Calculations on a (010)-oriented Nb<sub>2</sub>IrPdSi<sub>2</sub> surface (Pmc2<sub>1</sub>) (14.6-Å-thick slab) with r2SCAN yield a work function of 4.46 eV.
With r2SCAN, we obtain for Pd3AuSn2Sb6 (R-3) a lattice constant a of 9.311 Å and a lattice constant c of 11.38 Å.